Calculated properties

Within PBE+D3, a (0001)-cut slab of germanium(IV) nitride (Ge3N4) (thickness ≈ 8 Å, As substituted for the outermost N) is found to have an electron affinity of 4.47 eV.
Within r2SCAN+D3(BJ), a sheet of Ga2SSe (remark: doubtful) is found to have an electron affinity of 3.72 eV.